Computed values

| crystal | case | functional | remark | ΔE(triplet → singlet) excluding zero-point energy [eV] |
|---|---|---|---|---|
| gaseous MnCp(C2Me2)(CO) | name: (2-butyne)(carbonyl)(cyclopentadienyl)manganese | B2GP-PLYP-D3(BJ)//ωB97X-D3(BJ) | the singlet is spin-contaminated, so the true gap may differ much; a ground state's spin is unsure; spin-contaminated | -0.58 |
| gaseous Co(NH2)(cod) | name: amido(1,5-cyclooctadiene)cobalt | PBE0-D3(BJ)//ωB97X-D3(BJ) | the singlet is spin-contaminated, so the true gap may differ much | 0.44 |